α phase of the clean GaAs(001)-c(4×4) surface, reaction Ga(CH3)3(g) → Ga(CH3)2* + CH3* (dissociative adsorption; Ga(CH3)2 goes to the As atom and CH3 to the Ga atom) at the two atoms of one dimer (bare Ga and bare As), the dimer is the middle one of its block, 1.28 nm² cell by r2SCAN+rVV10 => d(Ga-As) of the new bond, product 2.48 Å, d(C-Ga) of the new bond, product 1.96 Å